formula	space group	case	method	energy relative to the unstrained cell [meV/atom]	mean in-plane stress, positive in tension [GPa]
K₂TlCl₃	Immm	biaxially strained by +1.5% in the (100) plane	SevenNet-0 (machine-learned potential)	1.133	0.370